[r2SCAN] Si: the Si(001) surface with 1 C, 1 Ge and 1 H added, structure f5deb3: ΔE vs. initial structure = -0.49 eV